A neutral vacancy on the cesium sublattice (V_Cs) (17-fold site) in monoclinic CsSiTe3 [Cc] (40-atom simulation cell) was studied in r2SCAN, where its calculated largest eigenvalue gap in the neighborhood of the Fermi level equals 1.591 eV and its calculated HOMO-LUMO gap equals 0.000 eV.
Within HISS, the monoclinic Sr2CaIn2As4 (010) surface [C2/m] (slab thickness = 8.5 Å) is found to have a calculated min. direct gap of 0.359 eV.
orthorhombic K2CuP [Cmcm] was studied in HSE06, where its calculated largest eigenvalue gap in the neighborhood of the Fermi level equals 1.883 eV and its calculated HOMO-LUMO gap equals 1.883 eV.
Within r2SCAN, palladium replacing gold (Pd_Au) (next to 10 Au and 2 Cr) in tetragonal CrAu8 [I4/mmm] (1 out of 24) (remark: doubtful) is found to have a M_tot per cell of 13.78 μB.